At the r2SCAN with HSE06 band edges level, v_{P} in BeSiAsP [I212121] shows a unpaired electrons (charge +1) of 0.00, a unpaired electrons (charge 0) of 1 and a unpaired electrons (charge -1) of 0.00. According to r2SCAN+rVV10 with HSE06 band edges, Nb_{Hf} in KAgHfTe2Se [P21/m] has a unpaired electrons (charge 0) of 1 and a unpaired electrons (charge -1) of 2.